DFT results

Crystal & Case & Functional & Remark & Bader atomic charge q(C) in the electronic ground state [e] & Bader charge of C with the core hole (hole charge included) [e] & ΔN$_{Bader}$ of the adsorbate (core-hole state minus ground state, overestimates charge transfer) & Highest minus lowest initial-state C 1s core-level shift (CLS) among like atoms [eV] \\
\hline
amorphous SiO$_{2}$ surface with Si-CH$_{3}$ species at an areal density of 4.1 nm⁻² & C atom (in a molecule with no bond to the surface; bonded to O and 2 C; one of 2 alike) of intact adsorbed hexafluoroacetylacetone (enol), surface concentration Γ = 0.69 nm⁻² & r²SCAN on r²SCAN+rVV10 geometries & one small patch, and a learned potential made the glass; at best metastable, as a reacted form is lower & 0.98 & -0.17 & 0.08 & 0.14 \\
bare Ru(0001) & C atom (in C2H6N; bonded to 3 H and N; one of 2 alike) of reacted Ta(NMe2)5 (split into C8H24N4Ta (on Ru) and C2H6N (on Ru)), coverage 0.99 per nm² & r²SCAN on r²SCAN+rVV10 geometries & other products may be lower & 0.31 & -0.77 & 0.65 & 0.06 \\